DFT results

crystal	symmetry	case	theory	result
LiCu$_2$O$_2$	Pnma, no. 62	-	DFT-r2SCAN	bulk modulus 101 GPa
AsTe	Fm$\bar{3}$m, no. 225	-	r²SCANh	density 6.62 g/cm³; energy above competing phases 202 meV/atom
SiAs$_4$Se$_8$	F$\bar{4}$3m, no. 216	-	HSE06+D3	formation energy -0.16 eV/atom
SrCa$_2$O$_3$	P$\bar{3}$m1, no. 164	neutral V$_{O}$ defect	DFT-r2SCAN	change of the net moment by a vacancy 0.00 μB